Simulation summary

DFT-LDA gives Ca2Ga7Ge [P-4m2] a density of states N(E) averaged over approximately E<sub>F</sub> ± 0.4 eV of 0.284 states/eV per atom.